Calculated properties

CoPa4O10 [I4/m] was studied in HSE06, where its calculated band gap equals 0.2 eV. Ag2HgGeS4 [Pc] was studied in GW (G0W0 from r2SCAN), where its calculated band gap equals 1.7 eV.